optPBE-vdW gives TiNb2AlC2 [P63/mmc] an atomic volume of 13.3 Å³ per atom. HISS predicts that Cd3In3P3Se2S [Cm, #8] has an atomic volume of 26.2 Å³ per atom. HISS predicts that CuGa2AsS2 [I-4m2, #119] (+1% uniaxial strain along [100]) has an atomic volume of 20.0 Å³ per atom. DFT-PBEsol predicts that half-Heusler LiZnAs [F-43m] (+2% uniaxial strain along [110]) has an atomic volume of 17.1 Å³ per atom.